First-principles data

formula, space group, system, functional, remark, result
gas-phase dissociation BCpCl2⁺ → BCl2 + Cp⁺, -, -, ωB97M-V//ωB97X-D3(BJ), not checked against measurements, 0 K dissociation energy 3.66 eV
bulk ScF3, Pm-3m, etch reaction ScF3(s) + pyridine(g) → ScF3(py)(g) (py = pyridine), ωB97M-V//r2SCAN+rVV10, only r2SCAN+rVV10 has a lab check's verdict, ΔE_rxn per atom removed (overall reaction) 2.19 eV
gaseous AlH(SMe), -, name: hydrido(methanethiolato)aluminium, ωB97X-D3(BJ), -, central atom–ligand distance d(Al–H) 1.596 Å; Al–S distance 2.175 Å; angle subtended at Al by H and S 114 °
bare W(110), -, "(cyclopentadienyl)trimethoxohafnium adsorbed, 1.13 nm² cell, gas at 10 Pa", transition-state theory on rev-vdW-DF2//r2SCAN+rVV10, this method missed its lab check on desorption, "log10 of the equilibrium fractional coverage by the intact molecule at 250 °C, ignoring reactions 0.0"
clean (001) face of TiSi2 in the C54 structure, -, "C atom (bonded to O, and to 2 Si and Ti of the surface) of intact adsorbed CO, θ = 0.64 nm⁻²", PBEsol ΔSCF on r2SCAN+rVV10 geometries, "not checked against measurements; the thin slab distorts; the surface is metastable, as it has a lower form", C 1s core-level shift (CLS) from C bound to O in gas-phase CO after conversion to the vacuum scale by adding the adsorbate-free surface's work function -8.33 eV
gas-phase reaction Si(CH3)3(N(CH3)2) + C6H5OH → Si(CH3)3(OC6H5) + HN(CH3)2, -, "second reactant: a molecular model of a phenolic hydroxyl; surface modeled: an oxidised carbon mask, or a resist", transition-state theory with Eckart tunneling on PW6B95-D3(BJ)//ωB97X-D3(BJ), "not checked against measurements; part of the path wasn't followed, so the barrier may be higher", log10 of the high-pressure-limit rate constant (cm³ molecule⁻¹ s⁻¹) at 100 °C -23.5; log10 of the high-pressure-limit rate constant (cm³ molecule⁻¹ s⁻¹) at 200 °C -22.1; log10 of the high-pressure-limit rate constant (cm³ molecule⁻¹ s⁻¹) at 300 °C -21.1; log10 of the high-pressure-limit rate constant (cm³ molecule⁻¹ s⁻¹) at 400 °C -20.4
an O vacancy with added N near the interface of amorphous HfO2 on amorphous InGaZn4O7, -, 1.8 Å into the amorphous InGaZn4O7 from interface 1, HSE, one site in one model; a lower structure may be missing; includes a wider rearrangement of the stack; not checked against measurements, "binding energy of N relative to a free N atom (positive if bound), charge state +2 before and after binding 1.96 eV; N binding energy with E_F at the valence band edge of a-InGaZn4O7 (free-atom reference, positive = bound) 5.97 eV; N binding energy with E_F at midgap of a-InGaZn4O7 (free-atom reference, positive = bound) 3.50 eV"
tetragonal (P42/nmc) ZrO2 with Tm on 12.5% of the cation sites and compensating vacancies on 3.12% of the O sites, -, "stress-free, one quasi-random Zr28Tm4O62 cell", r2SCAN+rVV10, not checked against measurements, direction-averaged optical permittivity 4.96
the reaction Ni(CH2CHCH2)* → Ni* + CH2CHCH2* on Ni/Si-terminated NiSi(111), -, -, r2SCAN+rVV10//rev-vdW-DF2, the same calculation in rev-vdW-DF2 missed its lab check; the saddle has no imaginary mode on a rigid slab, forward activation barrier from the adsorbed reactant 0.92 eV
lutetium monosilicide, Cmcm, Si_Lu-V_Lu pair, RPBE, the same calculation in r2SCAN missed its lab check on diffusion in compounds; its lowest form is 2 × Lu vacancy plus Si interstitial; a lower path may exist, "E_m (∥ b) from the lowest metastable minimum on the path 1.75 eV; saddle-point energy relative to the unreconstructed defect, along b 1.81 eV; migration barrier along c 1.50 eV; activation energy for diffusion along c (formation + migration), stoichiometric crystal at 300 °C 5.67 eV; migration barrier along the c axis relative to the lowest metastable state on the path 1.44 eV; saddle-point energy relative to the unreconstructed defect, along c 1.50 eV"
gas-phase dissociation HfF4(PMe3) → HfF3(PMe3) + F, -, -, ωB97M-V//ωB97X-D3(BJ), not checked against measurements, "bond strength (BDE, 0 K) 6.99 eV"
magnesium–krypton neutral-atom pair in isolation, -, "lowest potential curve found, separated-atom asymptote set to zero", scalar-relativistic r2SCAN, not checked against measurements, energy relative to the separated atoms at R = 1.8 Å 5.795 eV; energy relative to the separated atoms at R = 2 Å 3.138 eV; energy relative to the separated atoms at R = 2.2 Å 1.806 eV; energy relative to the separated atoms at R = 2.4 Å 1.097 eV; energy relative to the separated atoms at R = 2.6 Å 0.691 eV; energy relative to the separated atoms at R = 2.8 Å 0.442 eV